DFT results

formula  symmetry  system  method  remark  result  experimental value
W2AlC  P6_3/mmc  -2.25% biaxial strain in the (10-10) plane  HSE12s  -  DOS within ~0.2 eV of E_F 0.427 states/eV per atom; strain energy per atom 19.24 meV/atom; ⟨σ_∥⟩ (tension positive) -11.07 GPa  -
ZrNb2C  Cmmm  -  r2SCAN+SOC  -  mean atomic volume 16.4 A^3/atom  -
KLuRuH6  F-43m  -  PBEsol+SOC  -  average electron effective mass 0.69 m_0  -
ZrTi5N6  P-3m1  -  PET-OMAD-S (machine-learned potential)  -  Hill shear modulus 156.4 GPa; isotropic Young's modulus in the Voigt–Reuss–Hill (VRH) scheme 392.1 GPa; C11 460.8 GPa; C12 148.2 GPa; C13 186.2 GPa; C33 422.3 GPa  -
In2GaPBi2  P3m1  -  GGA-PBEsol  -  C33 81.24 GPa; C44 17.11 GPa; isotropic Poisson ratio (VRH) 0.316; v_L (polycrystal) 3.248 km s⁻¹; shear sound speed (polycrystalline) 1.685 km s⁻¹; Θ_D (elastic) 177.8 K  -
Ti3MoSi2  Fmm2  +2% uniaxial strain along [010]  MS-B86bl  -  mean atomic volume 15.3 A^3/atom  -
RbRhTe2  R-3m  -  PET-OMat-S (machine-learned potential)  -  Hill shear modulus 21.46 GPa; isotropic Young's modulus in the Voigt–Reuss–Hill (VRH) scheme 54.86 GPa; C11 91.10 GPa; C12 33.33 GPa; C13 21.90 GPa; C33 52.56 GPa  -
CuNCO  P2_1/m  -  HSE06+D3  -  computed E_g (direct) 4.576 eV  -
LaZnAl  P4/nmm  -  r2SCAN meta-GGA  -  mean atomic volume 23.5 A^3/atom  -
Pb2MgSSe2  Imm2  +1.5% uniaxial strain along [100]  HSE06 hybrid DFT  -  computed E_gap 1.12 eV  -
Fe  Fm-3m  at 2.5 GPa  r2SCAN meta-GGA  doubtful  DOS within ~0.2 eV of E_F 1.576 states/eV per atom; average electron speed at the Fermi level 3.823 10⁵ m/s; Hill shear modulus 189.8 GPa; isotropic Young's modulus in the Voigt–Reuss–Hill (VRH) scheme 477.1 GPa; C11 470.9 GPa; C12 254.3 GPa  Fe (Im-3m) at ambient pressure: shear modulus = 81.6 GPa (293 K); Fe (bcc, Im-3m) at ambient pressure: Young's modulus = 200 GPa (298 K)
Sr2TlTaO6  Fm-3m  -  LAK  -  computed E_g (direct) 3.530 eV  -